Calculated properties

| crystal | symmetry | case | method | remark | result |
|---|---|---|---|---|---|
| Cl–Si(100)(2×1) with one Si–Cl bond per dimer atom | - | band of the Si-Cl stretch of Cl bonded to Si (mixed with the motion of the slab's own bonds; the higher in wavenumber of 2 such; one mode per cell), 1.2 nm² surface cell | r2SCAN+rVV10 | - | band position (harmonic approximation) 589 1/cm |
| hydroxylated α-cristobalite SiO2(101) (single silanols, 4.9 OH/nm²) | - | band of the Si-O stretch of O bonded to Hf and Si (one mode per cell) at the reacting site after the step O-H* + Hf(NEtMe)4 → O-Hf(NEtMe)3* + HNEtMe, 1.6 nm² surface cell | r2SCAN+rVV10 | such values missed their lab check in r2SCAN+rVV10; the product may have lower forms | band position (harmonic approximation) 1066 1/cm |
| gaseous SiClBr2⁻ | - | singlet, anion of: dibromochlorosilyl radical | ωB97X-D3(BJ) | - | harmonic frequency 1 of 6 (lowest to highest) 100 1/cm; harmonic frequency 2 of 6 (lowest to highest) 122 1/cm; harmonic frequency 3 of 6 (lowest to highest) 165 1/cm; harmonic frequency 4 of 6 (lowest to highest) 328 1/cm; harmonic frequency 5 of 6 (lowest to highest) 350 1/cm; harmonic frequency 6 of 6 (lowest to highest) 429 1/cm |
| hydroxylated α-Al2O3(0001) (15.3 bridging OH/nm²) | - | band of the bend of OH bonded to two Al and Hf (the lower in wavenumber of 2 such; 2 modes per cell) at the reacting site before the step O-H* + O-HfCl3* → (O)2HfCl2* + HCl (earlier: HfCl4 binds at O-H and loses Cl as HCl), 1.4 nm² surface cell | r2SCAN+rVV10 | such values missed their lab check in r2SCAN+rVV10 | intensity-weighted ⟨ν̃_harm⟩ 875 1/cm; harmonic frequency with H replaced by D 680 1/cm |
| otherwise H-saturated Ge(110) surface | - | band of the antisymmetric Si-H stretch of SiH3 bonded to Ge (2 modes per cell) at the reacting site after the step SiH4(g) → SiH3* + H* (at two bonded surface atoms (bare Ge and bare Ge)), 1.4 nm² surface cell | rev-vdW-DF2 | the product may have lower forms | intensity-weighted ⟨ν̃_harm⟩ 2157 1/cm |
| m-hafnia | - | Sn–N defect pair (Sn_{Hf}–N_{i}), charge +2, C1 symmetry, local vibrational mode: the 2nd highest of 2, an asymmetric O-N-O stretch | r²SCAN | its lab check passed, but had no case like this | harmonic wavenumber ν̃ 926 1/cm; harmonic wavenumber after ¹⁴N → ¹⁵N isotopic substitution at the defect N atom 906 1/cm |
| fluorinated monoclinic ZrO2(-111), with 18.0 F per nm² | - | band of the Zr-F stretch of F bonded to Zr (6 modes per cell), 1.3 nm² cell | rev-vdW-DF2 | such values missed their lab check in r2SCAN+rVV10 | intensity-weighted ⟨ν̃_harm⟩ 638 1/cm |
| gaseous TeBr2⁺ | - | doublet, cation of: tellurium dibromide | ωB97X-D3(BJ) | - | harmonic frequency 1 of 3 (lowest to highest) 98 1/cm; harmonic frequency 2 of 3 (lowest to highest) 315 1/cm; harmonic frequency 3 of 3 (lowest to highest) 317 1/cm |
| clean GaN(10-10) | - | band of the O-H stretch of OH bonded to Ga (one mode per cell) at the reacting site after the step H2O(g) → OH* + H* (at two bonded surface atoms (bare Ga and bare N)), 1.3 nm² surface cell | GGA-PBEsol | the product may have lower forms | band position (harmonic approximation) 3618 1/cm |
| β-silicon nitride | P63/m | C–Hf defect pair (C_{Si}–Hf_{Si}), charge -2, C1 symmetry, local vibrational mode: the highest of 2, mainly a stretch of N-C | HSE06 at r2SCAN's lattice | - | harmonic wavenumber ν̃ 1521 1/cm |
| HfZrO4 (HZO) | Pc | Y–H defect pair (Y_{Zr}–H_{i}), polar orthorhombic phase, Hf and Zr in alternate (001) planes, charge 0, C1 symmetry, local vibrational mode: the highest of 3, mainly a stretch of O-H | RPBE at r2SCAN's lattice | - | harmonic wavenumber ν̃ 3482 1/cm |
| AlN(10-10) surface with each top-layer Al capped by one NH2 and each top-layer N by one H | - | band of the rock of CH3 bonded to Si (the highest in wavenumber of 3 such; 3 modes per cell) at the reacting site after the step N-H* + SiMe3(NMe2) → N-SiMe3* + HNMe2, 0.9 nm² surface cell | rev-vdW-DF2 | the product may have lower forms | intensity-weighted ⟨ν̃_harm⟩ 819 1/cm |
| gaseous NOI⁻ | - | doublet, in loosely held pieces, anion of: iodooxonitrogen | ωB97X-D3(BJ) | - | harmonic frequency 1 of 3 (lowest to highest) 60 1/cm; harmonic frequency 2 of 3 (lowest to highest) 145 1/cm; harmonic frequency 3 of 3 (lowest to highest) 1974 1/cm |
| otherwise H-covered 4H-SiC(000-1) with bilayer steps | - | band of the Si-H stretch of SiH3 bonded to Si (the higher in wavenumber of 2 such; one mode per cell) at the reacting site after the step SiH4(g) → SiH3* + H* (at an atom of a step's edge and the lower terrace's nearest (bare Si and bare C); with very narrow terraces), 2.6 nm² surface cell | GGA-PBEsol | the product may have lower forms | band position (harmonic approximation) 2125 1/cm |
| gaseous CrO2F⁻ | - | triplet, anion of: fluorodioxochromium | ωB97X-D3(BJ) | - | harmonic frequency 1 of 6 (lowest to highest) 196 1/cm; harmonic frequency 2 of 6 (lowest to highest) 221 1/cm; harmonic frequency 3 of 6 (lowest to highest) 312 1/cm; harmonic frequency 4 of 6 (lowest to highest) 590 1/cm; harmonic frequency 5 of 6 (lowest to highest) 989 1/cm; harmonic frequency 6 of 6 (lowest to highest) 994 1/cm |
| gaseous BClBr2 | - | name: dibromochloroborane | ωB97X-D3(BJ) | - | harmonic frequency 1 of 6 (lowest to highest) 167 1/cm; harmonic frequency 2 of 6 (lowest to highest) 198 1/cm; harmonic frequency 3 of 6 (lowest to highest) 356 1/cm; harmonic frequency 4 of 6 (lowest to highest) 413 1/cm; harmonic frequency 5 of 6 (lowest to highest) 863 1/cm; harmonic frequency 6 of 6 (lowest to highest) 954 1/cm |
| fluorinated MgO(111), with 13.1 bridging F per nm² | - | band of the antisymmetric Mg-F stretch of F bonded to three Mg (mixed with the motion of the slab's own bonds; 15 modes per cell), 0.9 nm² cell | r2SCAN+rVV10 | such values missed their lab check in r2SCAN+rVV10 | intensity-weighted ⟨ν̃_harm⟩ 414 1/cm |
| bixbyite In2O3 | Ia-3 | Zn on In's site next to interstitial H, charge 0, C1 symmetry, local vibrational mode: the highest of 3, mainly a stretch of O-H | r²SCAN | rough, as the stretch pulls hard on its neighbours | harmonic wavenumber ν̃ 2869 1/cm; harmonic vibrational frequency of the deuterated defect (H → D) 2098 1/cm; ¹⁸O-labelled mode wavenumber in the harmonic approximation (label replacing one ¹⁶O at 1.01 Å from the H of the defect) 2858 1/cm |